Computed values

Q: What does PET-OMat-S (machine-learned potential) give for intermetallic Pd2Co3In3 [P-62m, no. 189]?
A: The lowest zone-center optical phonon frequency (negative if imaginary) is 42.25 1/cm.